The reaction [C6H6N]* + GaCl3 → Cl* + [C6H6N]GaCl2 at a full inhibitor layer of aniline (bound by aniline → C6H6N* + ½ H2; 4.5 per nm²) on clean (100) surface of TiN (1.78 nm² supercell, gas pressure 10 Pa) was studied in transition-state theory on optB88-vdW//r²SCAN+rVV10 (remark: not checked against measurements; an unconfirmed saddle; with estimated vibrations), where its log10 of the backward rate constant (s⁻¹) at 250 °C equals 8.3 and its decadic logarithm of the reaction probability per incident molecule at 250 °C equals -11.5.